Computed values

Mo2WTa2 (I4mm, No. 107) was studied in DFT (PBEsol), where its lattice constant a equals 3.183 Å and its c-axis length equals 15.99 Å.